LAK on r²SCAN geometries run on amorphous Ga-Zn oxide (Ga:Zn = 5:1), O atom (bonded to 3 Ga at 1.86 to 1.94 Å), defect-free, quenched sample 3 (remark: such values missed their lab check; a learned potential made the glass; the sign means little, as η is near 1) finished: ¹⁷O QCC (C_Q) = -4.81 MHz
HSE06 on r²SCAN geometries run on amorphous In-Ga-O with In:Ga = 1:5, O atom (bonded to 3 Ga; 3.08 Å from the defect) at an O vacancy with two H 4.2 and 7.2 Å away (charge +2; as one H on metal and a hydroxyl; the missing O was bonded to 3 Ga; the metals nearest to the vacant site are Ga at 1.9 Å, Ga at 2.2 Å, Ga at 2.3 Å, Ga at 3.0 Å and Ga at 3.0 Å) (remark: such values missed their lab check; a learned potential made the glass) finished: ¹⁷O QCC (C_Q) = 6.52 MHz
DFT (r2SCAN) run on amorphous In-Zn-O with In:Zn = 2:1, O atom (bonded to 2 In and 1 Zn; 3.10 Å from the defect) at interstitial H (charge -1; as a hydroxyl; nearest metals Zn at 2.4 Å, In at 2.8 Å, In at 2.9 Å, In at 3.0 Å and In at 3.1 Å) (remark: such values missed their lab check; a learned potential made the glass; metals trap two of the electrons, and in HSE06 such forms are almost never as stable as charge +1) finished: ¹⁷O QCC (C_Q) = 3.31 MHz, electric-field-gradient (EFG) asymmetry η = 0.72
LAK on r²SCAN geometries run on amorphous In-Ga oxide (In:Ga = 1:2), O atom (bonded to 4 Ga at 1.97 to 2.06 Å), defect-free, quenched sample 5 (remark: such values missed their lab check; a learned potential made the glass) finished: ¹⁷O QCC (C_Q) = 2.11 MHz
DFT (r2SCAN) run on amorphous In-Ga oxide (In:Ga = 1:1), O atom (bonded to 3 In; 2.99 Å from the defect) at an O vacancy (charge +2; the missing O was bonded to 2 In and 2 Ga; nearest metals Ga at 2.0 Å, Ga at 2.1 Å, In at 2.4 Å, In at 2.5 Å and Ga at 3.2 Å) (remark: such values missed their lab check; a learned potential made the glass) finished: ¹⁷O QCC (C_Q) = 4.32 MHz, electric-field-gradient (EFG) asymmetry η = 0.56
LAK on r²SCAN geometries run on a-InGaZnO (In:Ga:Zn = 1:1:4), O atom (bonded to 1 In and 3 Zn; 2.88 Å from the defect) at an O vacancy holding one H (charge -1; as H on metal; the missing O was bonded to 1 Ga and 2 Zn; nearest metals Zn at 1.4 Å, Ga at 1.8 Å, Zn at 2.0 Å, Zn at 3.4 Å and In at 3.6 Å) (remark: such values missed their lab check; a learned potential made the glass; it may ionize in a larger cell; metals trap two of the electrons, and in HSE06 such forms are almost never as stable as charge +1) finished: ¹⁷O QCC (C_Q) = -2.33 MHz
LAK on r²SCAN geometries run on In₂O₃ with an amorphous structure, O atom (bonded to 4 In; 3.61 Å from the defect) at interstitial H (charge +1; as a hydroxyl; nearest metals In at 2.4 Å, In at 2.4 Å, In at 2.5 Å, In at 2.7 Å and In at 3.5 Å) (remark: such values missed their lab check; a learned potential made the glass; the structure isn't a minimum in HSE06) finished: ¹⁷O QCC (C_Q) = -1.21 MHz
DFT (r2SCAN) run on a-InGaZnO (In:Ga:Zn = 10:1:1), O atom (neighbours Ga at 1.84 Å (which has 4 O), Zn at 1.87 Å (4 O), In at 2.12 Å (5 O); 3.0 Å from the defect) at interstitial H (charge -1; as H on metal; nearest metals In at 1.8 Å, In at 2.8 Å, Zn at 2.9 Å, Ga at 3.2 Å and In at 3.2 Å) (remark: such values missed their lab check; a learned potential made the glass; usually not the lowest form at this charge; includes a lasting rearrangement of the glass) finished: ¹⁷O QCC (C_Q) = 4.69 MHz, electric-field-gradient (EFG) asymmetry η = 0.29
DFT (r2SCAN) run on amorphous In-Zn-O with In:Zn = 5:1, O atom (bonded to 4 In; 3.38 Å from the defect) at an O vacancy (charge +2; the missing O was bonded to 4 In; nearest metals In at 2.3 Å, In at 2.7 Å, In at 2.7 Å, In at 2.8 Å and In at 3.4 Å) (remark: such values missed their lab check; a learned potential made the glass) finished: ¹⁷O QCC (C_Q) = 1.92 MHz, electric-field-gradient (EFG) asymmetry η = 0.56
HSE06 on r²SCAN geometries run on amorphous In-Ga-Zn oxide (In:Ga:Zn = 3:1:2), O atom (bonded to 2 In and 1 Ga; 3.34 Å from the defect) at an O vacancy holding one H (charge -1; as H on metal; the missing O was bonded to 1 In and 2 Zn; nearest metals Zn at 1.8 Å, In at 1.9 Å, Zn at 1.9 Å, In at 3.1 Å and Ga at 3.5 Å) (remark: such values missed their lab check; a learned potential made the glass; it may ionize in a larger cell; metals trap two of the electrons, and in HSE06 such forms are almost never as stable as charge +1) finished: ¹⁷O QCC (C_Q) = 4.77 MHz
r²SCAN with semicore states run on a-InGaZnO (In:Ga:Zn = 3:2:1), O atom (bonded to 4 In at 2.14 to 2.18 Å), defect-free, quenched sample 3 (remark: such values missed their lab check; a learned potential made the glass) finished: ¹⁷O QCC (C_Q) = -2.57 MHz
LAK on r²SCAN geometries run on a-InGaZnO (In:Ga:Zn = 1:2:1), O atom (bonded to 3 Ga and 1 Zn; 2.72 Å from the defect) at an O vacancy holding two H (charge 0; as two H on metals; the missing O was bonded to 2 Ga and 1 Zn; nearest metals Ga at 1.7 Å, Zn at 2.6 Å, Ga at 2.6 Å, Ga at 3.1 Å and Ga at 3.1 Å) (remark: such values missed their lab check; a learned potential made the glass; includes a lasting rearrangement of the glass) finished: ¹⁷O QCC (C_Q) = 3.86 MHz
HSE06 on r²SCAN geometries run on amorphous In-Ga-O with In:Ga = 3:1, O atom (bonded to 3 In and 1 Ga; 3.96 Å from the defect) at interstitial H (charge -1; as H on metal; nearest metals Ga at 1.6 Å, In at 2.3 Å, In at 3.0 Å, Ga at 3.4 Å and In at 3.5 Å) (remark: such values missed their lab check; a learned potential made the glass; usually not the lowest form at this charge; includes a lasting rearrangement of the glass) finished: ¹⁷O QCC (C_Q) = -2.61 MHz
HSE06 on r²SCAN geometries run on amorphous Ga-Zn-O with Ga:Zn = 1:1, O atom (bonded to 3 Ga; 2.71 Å from the defect) at interstitial H (charge -1; as H on metal; nearest metals Zn at 1.7 Å, Zn at 1.7 Å, Ga at 3.1 Å, Ga at 3.2 Å and Ga at 3.4 Å) (remark: such values missed their lab check; a learned potential made the glass; usually not the lowest form at this charge) finished: ¹⁷O QCC (C_Q) = 5.25 MHz
LAK on r²SCAN geometries run on amorphous In-Zn-O with In:Zn = 1:5, O atom (bonded to 1 In and 3 Zn at 1.95 to 2.11 Å), defect-free, quenched sample 6 (remark: such values missed their lab check; a learned potential made the glass) finished: ¹⁷O QCC (C_Q) = -2.51 MHz
HSE06 on r²SCAN geometries run on amorphous Ga-Zn-O with Ga:Zn = 1:2, O atom (bonded to 1 Ga and 3 Zn; 2.88 Å from the defect) at interstitial H (charge -1; as H on metal; nearest metals Zn at 1.6 Å, Zn at 1.7 Å, Ga at 2.5 Å, Zn at 2.9 Å and Zn at 2.9 Å) (remark: such values missed their lab check; a learned potential made the glass; usually not the lowest form at this charge; includes a lasting rearrangement of the glass) finished: ¹⁷O QCC (C_Q) = -2.88 MHz